formula, space group, system, functional, remark, result
a-GaZnO (Ga:Zn = 5:1), -, "12 O atoms (those within 4 Å of the defect) at an O vacancy (charge +2; the missing O was bonded to 3 Ga; nearest metals Ga at 1.8 Å, Ga at 2.0 Å, Ga at 2.4 Å, Ga at 3.2 Å and Ga at 3.2 Å)", r2SCAN, "not checked against measurements; a learned potential made the glass; without the cell's charged background, about 0.2 eV higher per unit of positive charge", mean initial-state O 1s binding-energy shift (relative to the same atoms without the defect) 0.08 eV
"In-Ga-Zn oxide (amorphous, 1:4:1 metal atomic ratio)", -, "O atom (neighbours Ga at 1.83 Å (which has 4 O), Ga at 1.87 Å (5 O), Ga at 2.01 Å (6 O)), pristine, quenched model 2, 1 eV broadening, energies calibrated against the measured ZnO peak", r²SCAN with a full core hole, such values missed their lab check; a learned potential made the glass, onset of the O K-edge absorption (where the cross-section reaches 0.25 Mb) 533.00 eV; centroid of the O K-edge absorption (over 528 to 548 eV) 539.06 eV; peak energy of the O K-edge absorption (1st of 2 peaks) 535.6 eV; peak energy of the O K-edge absorption (2nd of 2 peaks) 540.3 eV
bare TiN(100), -, "C atom (bonded to N and 4 Ti of the surface) of reacted CF (split into C (on N and Ti) and F (on Ti)), coverage 0.86 per nm²", PBEsol ΔSCF on r²SCAN+rVV10 geometries, "its lab check passed, but had no case like this; other products may be lower", "core-level C 1s binding energy (from the Fermi level, calibrated to one measured line) 283.54 eV"
InAlP2, P-4m2, As on Al's site, HSE06, -, "distance from the As atom to its nearest neighbour, P (charge +2) 2.36 Å; displacement of the As atom from the lattice site (charge +2) 0.00 Å; distance from the As atom to its nearest neighbour, P (charge 0) 2.51 Å; displacement of the As atom from the lattice site (charge 0) 0.04 Å; distance from the As atom to its nearest neighbour, P (charge -1) 2.51 Å; displacement of the As atom from the lattice site (charge -1) 0.01 Å"
clean W(110), -, "ordered monolayer of the thiol C11H25NS (R-SH → RS* + ½ H2, R = 11-aminoundecyl), molecular coverage 4.04 nm⁻², 2 per periodic cell", BEEF-vdW on rev-vdW-DF2 geometries, this kind of calculation missed its lab check; such changes were mostly too negative, change in work function on coating -2.41 eV
isolated Co atom adsorbed on Pt(111) covered by two pseudomorphic Ru overlayers, -, -, r²SCAN+rVV10, the added element's arrangement is assumed, distance to the nearest Ru atom (at the easiest hop's saddle) 2.36 Å; height above the clean surface's outermost atom (at the easiest hop's saddle) 1.75 Å; Bader charge (at the easiest hop's saddle) 0.16 e; magnitude of its Hirshfeld spin moment (at the easiest hop's saddle) 2.30 μB
"Ge(110), with one F on each top Ge atom", -, "etch step (*Ge)(*GeF)2GeF + NH3(g) → (*Ge)(*GeF)2Ge(NH2) + HF(g) (NH3 replacing F), 1.36 nm² cell", r²SCAN+rVV10, this method missed its lab check on barriers, "activation barrier (from the adsorbed state) 0.68 eV; transition-state energy (relative to the separated reactants) -0.31 eV; reverse barrier (from an intermediate) 0.29 eV; overall barrier (largest rise from any state to a later one, desorption included) 1.16 eV"
β-Si₃N₄(0001) with 6.0 OH/nm² and 6.0 NH/nm², -, "band of the O-H stretch of OH bonded to Si (one mode per cell) at the reacting site after the step O-H* + HfCl4 → O-HfCl3* + HCl, computational cell 1.5 nm² in area", rev-vdW-DF2, such values missed their lab check in r2SCAN+rVV10; the product may have lower forms, harmonic wavenumber 3675 cm-1